Simulation summary

Al2Si2O5(OH)4 (Cc)
functional: r2SCAN+rVV10
elastic stiffness C46: 1.3 GPa

LaCu3Zn (I4mm)
functional: r²SCAN
mean atoms-in-molecules (AIM) charge on La: 1.53 e
mean atoms-in-molecules (AIM) charge on Cu: -0.43 e
mean atoms-in-molecules (AIM) charge on Zn: -0.23 e